With PBE0-D3(BJ)//ωB97X-D3(BJ), we obtain for gaseous InH2Et (name: ethyldihydridoindium) (remark: not checked against measurements) a vertical IE of 9.08 eV, an adiabatic ionisation energy of 8.06 eV, a vertical first electron affinity of 0.19 eV, an EA_ad of 0.47 eV and a vertical detachment energy (VDE) of the anion of 1.10 eV.